Simulation summary

compound; space group; case; functional; remark; result
trigonal VMo3Se5Te3; P3m1, no. 156; -; rVV10; -; formation energy -0.29 eV per atom
monoclinic Mo2WVSe5Te3; Pm, no. 6; at 6 GPa; mBEEF; doubtful: the average over energy may be far from the value at the Fermi level itself, and can even change the other way; density of states within about 0.4 eV of the Fermi level 0.340 states/eV per atom
ScNbO4; C2/c; -; HSE06; -; volume 11.0 Å³ per atom
orthorhombic Cu2ZnGeSTe3; Amm2, no. 38; at 3 GPa; r2SCAN; -; calculated band gap 0.00 eV